Simulation summary

freestanding (10-10)-oriented film of wurtzite GaN (P63mc, 6 cation layers thick), p(2×1), clean surfaces, 1 Al on Ga sites per 33 Å², dopants in the top cation layer by r2SCAN+rVV10 (remark: not checked against measurements) → mean effective coordination number of Al 3.9, mean bond length of Al 1.873 Å, mean Bader charge of Al 2.42 e, mean change in the bond vectors far from the dopants 0.00 Å